Calculated properties

potassium silver ruthenium chloride KAgRuCl<sub>6</sub> (P312), Ag<sub>i</sub><sup>0</sup> center, 27-atom supercell / r²SCAN+rVV10 / net spin magnetization integrated over the cell 5 μ_B / largest atomic spin magnetic moment 1.101 μ_B
lithium lead niobium oxide Li<sub>5</sub>PbNb<sub>2</sub>O<sub>8</sub> (P2), pair in the close arrangement / r²SCAN (remark: doubtful: the moment doesn't fit the electron count, so bands are partly filled on this k-mesh) / net spin magnetization integrated over the cell 0.667 μ_B / largest atomic spin magnetic moment 0.078 μ_B
In2GaN3 (C2221), neutral Ga vacancy, 24-atom cell / WC / net spin magnetization integrated over the cell 2.991 μ_B / largest atomic spin magnetic moment 0.758 μ_B
Cu2ZnSnS4 (I-4), Co substituting for Sn, 1 in 5 / r²SCAN / net spin magnetization integrated over the cell 1.048 μ_B / largest atomic spin magnetic moment 2.081 μ_B
Ge<sub>2</sub>Si<sub>5</sub> (I-4m2), V<sub>Ge</sub><sup>0</sup> center (site 1 of 2), 70-atom supercell / LDA (remark: doubtful) / net spin magnetization integrated over the cell 0.206 μ_B / largest atomic spin magnetic moment 0.033 μ_B
LN-type zinc metastannate, Ca<sub>Sn</sub> center, on 1 of 8 sublattice sites / PBEsol / net spin magnetization integrated over the cell 2 μ_B / largest atomic spin magnetic moment 0.145 μ_B
B6P5As (Cm), neutral P vacancy (site 1 of 5), 24-atom cell / DSH / net spin magnetization integrated over the cell 1 μ_B / largest atomic spin magnetic moment 0.324 μ_B
silver tricyanomethanide (AgC<sub>4</sub>N<sub>3</sub>) (Ima2), Pt<sub>Ag</sub> center, on 1 of 6 sublattice sites / rev-vdW-DF2 / net spin magnetization integrated over the cell 1 μ_B / largest atomic spin magnetic moment 0.489 μ_B